{"compound": "(001) cubic ZrOS surface", "system": "5.7 Å thick film", "method": "MACE-MPA-0 (machine-learned potential)", "surface energy [J m-2]": 1.22}
{"compound": "(11-20) ordered Cd0.6Hg0.4S0.6Se0.4 surface", "space_group": "R3m, #160", "system": "8.6 Å thick film", "method": "PBEsol", "remark": "doubtful: it includes the strain energy of another functional's geometry", "surface energy [J m-2]": 0.29}
{"compound": "Na2CuF4", "space_group": "P21/c", "system": "(010) surface, 13.8 Å film", "method": "PBEsol", "surface energy [J m-2]": 0.47}
{"compound": "(111) fluorite-type Al2Cu surface", "system": "13.2 Å thick film", "method": "r2SCAN", "surface energy [J m-2]": 1.41}
{"compound": "Zr4TiC5", "space_group": "C2/m", "system": "(100) surface, 9.5 Å film", "method": "PBE", "surface energy [J m-2]": 3.55}
{"compound": "rock-salt InN", "space_group": "Fm-3m", "system": "(001) surface, 4.7 Å film", "method": "PBE", "surface energy [J m-2]": 0.73}
{"compound": "HfSiO4", "space_group": "Pmn21", "system": "(100) surface, 4.5 Å film", "method": "r2SCAN", "remark": "doubtful: it includes the strain energy of another functional's geometry", "surface energy [J m-2]": 1.60}
{"compound": "(110) B2 AlNi surface", "system": "22.5 Å thick film", "method": "EAM (force field)", "surface energy [J m-2]": 1.89}
{"compound": "(0001) ilmenite NiTiO3 surface", "system": "4.5 Å thick film", "method": "r2SCAN", "remark": "not the ground state; doubtful: it includes the strain energy of another functional's geometry", "surface energy [J m-2]": 2.08}
{"compound": "(110) FeAl surface", "space_group": "Pm-3m, #221", "system": "6.0 Å thick film", "method": "LDA", "remark": "doubtful: it includes the strain energy of another functional's geometry", "surface energy [J m-2]": 2.62}
{"compound": "Ca2SnO4", "space_group": "Pbam", "system": "(010) surface, 14.5 Å film", "method": "PBEsol", "surface energy [J m-2]": 1.31}
{"compound": "(110) CaB6 surface", "space_group": "Pm-3m, #221", "system": "8.8 Å thick film", "method": "MACE-MPA-0 (machine-learned potential)", "surface energy [J m-2]": 2.47}